C₁₈H₁₆O₅ (Cc) was studied in r²SCAN+rVV10, where its enthalpy of formation equals -0.2 eV atom⁻¹. Within r²SCAN, Ti₂Cu₂Zn (Cmmm) is found to have an enthalpy of formation of -0.1 eV atom⁻¹.